Mg in place of one Ir atom 1.8 Å below the Ir(100) surface; rev-vdW-DF2 (remark: the real surface reconstructs, unlike this one); height of Mg above the clean surface's top atoms -1.88 Å; displacement of Mg from the lattice site 0.06 Å; distance from Mg to the nearest Ir 2.67 Å; Bader charge of Mg 1.55 e; largest displacement of a host atom 0.04 Å